Calculations on a neutral Si-on-Mn antisite in MnAlSi (Pnma) (24-atom cell, from the pure elements) with LDA (remark: doubtful: it includes the strain energy of another functional's geometry) yield an E$_{form}$ of 4.28 eV.
Calculations on a neutral V$_{\mathrm{O}}$ center in CaMoO$_{4}$ (I4$_{1}$/amd) (pure-element reservoirs, 48-atom supercell) with GGA-PBEsol yield an E$_{form}$ of 5.16 eV.